Compound, Space group, Case, Method, Formation energy [eV]
MgNbN2, #194, "neutral vacancy on the nitrogen sublattice, N-rich", DFT-r2SCAN, 2.8
Ca3Al3N5, #2, "neutral vacancy on the nitrogen sublattice, N-rich", DFT-r2SCAN, 4.5
LuTiTaO6, #14, "neutral vacancy on the oxygen sublattice, O-rich", DFT-r2SCAN, 6.2
Ag8ZrTe6, R-3, "neutral Ag vacancy, Ag-rich", r2SCAN+rVV10, 0.2
Cu2Au6Ga, #136, "neutral vacancy on the copper sublattice, Cu-rich", DFT-r2SCAN, 0.3
NiNb4Se8, #194, "neutral vacancy on the selenium sublattice, Se-rich", r2SCAN+rVV10, 3.2
double perovskite La2ZnPtO6, -, "neutral vacancy on the oxygen sublattice, O-rich", DFT-r2SCAN, 3.0
Li4Fe3Cr3Sb2O16, Cm, "neutral O vacancy, O-rich", DFT-r2SCAN, 3.7
HfTi2N2, #12, "neutral vacancy on the nitrogen sublattice, N-rich", DFT-r2SCAN, 3.8
chalcopyrite zinc silicon diphosphide, -, "neutral vacancy on the zinc sublattice, Zn-rich", DFT-r2SCAN, 3.6
Zn2TaN3, #36, "neutral vacancy on the tantalum sublattice, Ta-rich", DFT-r2SCAN, 8.1
copper germanium telluride, #44, "neutral vacancy on the copper sublattice, Cu-rich", r2SCAN+rVV10, 0.2